Calculated properties

DFT-HSE06 predicts that carbon substituting for oxygen together with added fluorine near the amorphous Al2O3/amorphous InGaZnO4 interface (1.2 Å into the amorphous InGaZnO4 from interface 1) (remark: one site in one model; a nearby site is lower; a lower state of another sort isn't counted; includes a wider rearrangement of the stack; an unsure charge correction; its depth differs with its charge; not checked against measurements) has an Eb(F) at constant q = +5 (vs. free F atom, Eb > 0 means bound) of 6.54 eV. DFT-r2SCAN predicts that a Zn atom (bonded to 5 O; to 4 O without the defect; 2.31 Å from the defect) at interstitial H (charge -1; as a hydroxyl; nearest metals Zn at 2.3 Å, Zn at 2.3 Å, Ga at 2.4 Å, Zn at 2.4 Å and Zn at 2.6 Å) in amorphous Ga-Zn mixed oxide with a molar Ga-to-Zn ratio of 1:5 (remark: not checked against measurements; a learned potential made the glass; it may ionize in a larger cell; metals trap two of the electrons, and in HSE06 such forms are almost never as stable as charge +1; without the cell's charged background, about 0.2 eV higher per unit of positive charge; with the core hole its sign may differ) has an initial-state Zn 1s binding energy relative to the average for zinc in the defect-free film of -0.21 eV and an initial-state chemical shift of the Zn 1s XPS binding energy from the same atom's defect-free value of -0.43 eV. HSE06 ΔSCF on r²SCAN+rVV10 geometries predicts that a Si atom (in F2Si; bonded to 2 F, and to O and Si of the surface) of reacted SiF2 (turned into F2HOSi (with OH from the slab, on Si)) on silicon (100) surface (2×1) whose dimers each carry one hydrogen atom and one OH group, with all the groups on the same side of the row (coverage 0.85 per nm²) (remark: its lab check passed, but had no case like this; the surface is metastable, as it has a lower form; other products may be lower) has a binding energy Eb of the silicon 2p3/2 level with respect to the vacuum level of the surface without adsorbates (calibrated to one measured line) of 106.85 eV and a XPS chemical shift of Si 2p3/2 from the substrate component of 3.17 eV. DFT-r2SCAN gives a Ge dangling bond (backed by two Si and one Ge) with added SH near the interface of SiO2 on relaxed Si0.25Ge0.75(001) (1.4 Å into the Si0.25Ge0.75 from interface 1) (remark: one site in one model; the site was built around H, so may be tight; a lower structure may be missing; its depth differs with its charge; not checked against measurements) a passivation reaction energy (negative if exothermic) exchanging atoms with orthorhombic S8 and H2 molecules (Fermi level at mid-gap of Si0.25Ge0.75) of -0.68 eV and a passivation reaction energy (negative if exothermic) from H2S, releasing 1/2 H2, Fermi level at mid-gap of Si0.25Ge0.75 of -0.40 eV. r²SCAN+rVV10 gives a C atom (in C12H31MoN4, which has no bond to the surface; bonded to 3 H and C; one of 6 alike) of reacted Mo(NtBu)2(NMe2)2 (turned into C12H31MoN4 (with H from the slab, with no bond to the surface)) on Ru(0001)-(1×1)-H with H in all fcc hollows (coverage 0.63 per nm²) (remark: other products may be lower) a bonded C–H distance of 1.09 Å, a C–C bond length of 1.53 Å and a height along the surface normal, measured from the adsorbate-free slab's topmost heavy atom of 6.2 Å. rev-vdW-DF2 predicts that the band of the O-H stretch of OH bonded to Si (one mode per cell) at the reacting site after the step O-HfCl3* + MeNH2 → O-HfCl2(NHMe)* + HCl (earlier: HfCl4 binds at O-H and loses Cl as HCl) on α-cristobalite SiO2(101) with 4.9 single silanols per nm² (1.6 nm² cell) (remark: the product may have lower forms) has an avg. bond length (stretching bonds) of 0.972 Å. PBEsol ΔSCF on r²SCAN geometries predicts that a sulfur-on-carbon substitution next to a fluorine interstitial in 4H-SiC (4H polytype, charge +1, on the C site with 4 Si at 1.88 to 1.90 Å, atom: Si with 3 C at 1.87 to 1.88 Å, 1 F at 1.91 Å and 1 S at 2.25 Å, 1.9 Å from the defect) (remark: such values missed their lab check; the frozen core may make Si's shifts 10 to 20% too large) has a Si 2p core-level shift relative to the same site in the perfect crystal of 1.02 eV and a Si 2p core-level binding energy shift relative to the average over Si sites in the perfect crystal of 1.05 eV. HSE06-D3(BJ)//r²SCAN+rVV10 gives a neutral Se atom on As's site in clean GaAs(110) (1.35 nm² cell) (remark: r2SCAN+rVV10 missed its lab check; its electronic state is in doubt; may include the trapping of the dopant's carrier) a ΔE_seg from layer 6 to the surface layer, negative when the atom prefers the surface layer of -0.99 eV, a segregation energy, 6th atomic layer → 2nd atomic layer (negative = favourable) of -0.41 eV, a ΔE_seg from layer 6 to layer 3, negative when the atom prefers layer 3 of -0.31 eV and an energy of the atom in the fourth layer relative to the sixth layer of -0.23 eV. RPBE//r²SCAN+rVV10 predicts that the removal of one surface atom as Mo(g) on N-covered Mo(211) at a coverage of 6.2 N atoms/nm², starting from the clean surface (0.97 nm² cell) (remark: not checked against measurements; an upper bound; its electronic state is in doubt; r2SCAN+rVV10's magnetism here may be an artefact) has a removal energy of the most easily removed site found, with surface species providing any ligands of 6.05 eV. HSE06 on r²SCAN+rVV10 geometries gives HfO2, tetragonal, S.G. P42/nmc, cation sites 3.12% La and 3.12% V (stress-free, one quasi-random Hf30LaVO64 cell) (remark: not checked against measurements; the tetragonal cell is distorted, and is tetragonal only on average) a HOMO energy relative to the polar Pca2_1 phase, anion-aligned of -0.10 eV and a CBM relative to the polar Pca21 phase's CBM, anion-aligned of 0.74 eV. harmonic transition-state theory on optB88-vdW//rev-vdW-DF2 gives the reaction NH* → H* + N* on Sc/Si-terminated ScSi(010) (axes c < a < b) (remark: the same calculation in rev-vdW-DF2 missed its lab check on barriers) a log10 of the site-normalized backward rate constant in s⁻¹ at unit coverages, 300 °C of 1.2. rev-vdW-DF2 predicts that I elimination from adsorbed SiH2I2 to adsorbed SiH2I on Si-terminated IrSi(011) (lattice axes b < a < c) carrying 19.1 Ir/nm² (1.57 nm² cell) (remark: this method missed its lab check on clean surfaces' barriers; the surface itself rearranges; the saddle is mainly another motion than the bond's breaking) has an apparent activation barrier, referenced to the gas-phase reactant of -1.31 eV. r²SCAN+rVV10 on rev-vdW-DF2 geometries gives an ordered monolayer of the sulfonic acid C4H10O3S (R-SO3H → RSO3* + H*, R = butyl, H* on a surface anion) on bare monoclinic ZrO2(-111) substrate (4.51 molecules per nm², 2 per cell) (remark: not checked against measurements) a ΔE_rxn per molecule (vs uncoated surface + gas, negative if favourable) of -2.79 eV. RPBE on r²SCAN+rVV10 geometries gives a zero-bias junction of w-Al0.67Sc0.33N(0001) with Ti-terminated TiN(111) on both sides (8 cation planes thick, ordered alloy with zigzag chains of the rarer cation, rock-salt TiN strained to fit the film, abrupt single-domain model, with Al in place of all the outermost cations at its top interface, at the top electrode) (remark: the same calculation in r2SCAN+rVV10 missed its lab check; the electrode is strained by up to 5.6%; includes any change in the interface's bonding) an electron barrier change ΔΦn upon polarization switching (away from the electrode minus toward it) of -0.92 eV. r²SCAN+rVV10 predicts that the reaction O-H* + HfCp(NMe2)3 → O-Hf(C5H5)(NMe2)2* + HNMe2 (first ligand exchange) on amorphous HfO2 with 6.7 OH per nm² (1.19 nm² cell) (remark: includes a rearrangement of the surface; one patch of a glass that a learned potential made) has a change in zero-point energy upon adsorption, before any reaction of 0.10 eV. HSE06+D3(BJ) gives a near-interface V_Mo in a-SiO2/1L MoS2 (3.1 Å into the monolayer MoS2 from interface 1, at a site bonded to 6 S) (remark: one site in one model; includes a wider rearrangement of the stack; the carrier is trapped on other atoms nearby; a broken-symmetry spin state; this method missed its lab check) a vertical transition level εv(0 → -1) above the monolayer MoS2 valence band maximum of 1.25 eV, an E_rel (q: 0 → -1, after the vertical transition) of 0.19 eV, a vertical transition level εv(-1 → 0) above the monolayer MoS2 valence band maximum of 0.82 eV, an E_rel (q: -1 → 0, after the vertical transition) of 0.23 eV and a mass-weighted displacement ΔQ between charge states 0 and -1 of 2.9 amu^½ Å.